{"compound": "MoFeB2", "space_group": "Amm2", "method": "DFT-r2SCAN", "4d-projected local density of states at the Fermi level per eV per molybdenum atom": 0.64, "3d-projected local density of states at the Fermi level per eV per iron atom": 0.73, "2p-projected local density of states at the Fermi level per eV per boron atom": 0.082}